| crystal | symmetry | system | functional | remark | result |
|---|---|---|---|---|---|
| Zr2NbMo5 | C2/m, no. 12 | - | r2SCAN+SOC | - | volume 17.2 Å³/atom |
| LiBC4As4 | P-43m, no. 215 | - | r2SCAN meta-GGA | - | hole mass (harmonic mean over directions) 2.291 m_e |
| CdZn3Se2STe | Cm | - | r2SCAN meta-GGA | - | mean distance from the Zn site to its 4 nearest neighbours 2.490 Å |
| SbS2 | C2/m, no. 12 | -0.5% biaxial strain parallel to (001) | rVV10 | - | lowest optical phonon at the zone centre (negative if imaginary) 42.19 cm⁻¹ |
| KSnH | Ama2 | -2% biaxial strain in the (001) plane | PET-OMAD-S (machine-learned potential) | without LO-TO splitting | top optical phonon 1452 cm-1 |
| Hg4S3Te | P-4m2, no. 115 | - | vdW-DF2 | without LO-TO splitting | top optical phonon 213 cm-1 |
| InGaB2N4 | I-42m, no. 121 | +0.8% biaxial strain parallel to (110) | r2SCAN meta-GGA | - | strain normal to the (110) plane -0.409 % |
| Cs2NaP | P63/mmc, no. 194 | - | LDA (VWN) | - | calculated band gap 0.26 eV |